- GaTaO4 in C2/m, conduction electrons: HSE06 with spin–orbit coupling absolute Seebeck coefficient S(T = 300 K) at doping level N = 1e+18 cm⁻³ -578 μV K⁻¹, absolute Seebeck coefficient S(T = 300 K) at doping level N = 1e+19 cm⁻³ -380 μV K⁻¹, absolute Seebeck coefficient S(T = 300 K) at doping level N = 1e+20 cm⁻³ -192 μV K⁻¹, absolute Seebeck coefficient S(T = 300 K) at doping level N = 1e+21 cm⁻³ -55 μV K⁻¹
- Bi2Te3 in R3m, conduction electrons: r2SCAN with spin–orbit coupling (remark: The undoped crystal's own electrons and holes change the coefficient by 10 μV/K or more up to 10¹⁸ per cm³ at 300 K, up to 10¹⁹ at 600 K and up to 10²⁰ at 900 K, and the second set's often at heavier doping and lower temperature too. Those values hang on the gap, and on giving electrons and holes the same relaxation time. r2SCAN usually makes a gap too narrow. HSE06 gives these bands a gap of 0.25 eV) absolute Seebeck coefficient S(T = 300 K) at doping level N = 1e+18 cm⁻³ -354 μV K⁻¹, absolute Seebeck coefficient S(T = 300 K) at doping level N = 1e+19 cm⁻³ -223 μV K⁻¹, absolute Seebeck coefficient S(T = 300 K) at doping level N = 1e+20 cm⁻³ -67 μV K⁻¹